compound; case; method; remark; relative electronic energy of TS1 (Si–O formation and H transfer, separated reactants set to zero) [kJ mol⁻¹]
OH⁻-mediated Si–N bond breaking in the SiF₃-N(SiH₃)₂ cluster model of silicon nitride in water; 3 further explicit waters, etchant at 1 mol/L, associative path; ωB97M-V/SMD//B3LYP-D4; "this method missed its lab check; no saddle was found, so a constrained structure stands in for it"; -26.7